Calculated properties

r²SCAN+U+rVV10 predicts that monoclinic ScCo2RbBr8 in No. 12 has an electron band mass of 13.00 m0.

r2SCAN predicts that Sc2PtSn in P21/m has an average Bader volume of Sc of 11.6 Å3, an average Bader volume of Pt of 29.9 Å3 and an average Bader volume of Sn of 30.0 Å3.